formula, symmetry, functional, total magnetic moment per atom [μB/atom]
S14Sb8W7, P3, r²SCAN+D4, 0.00
Hf2GeTe2, R-3m, r2SCAN meta-GGA, 0.00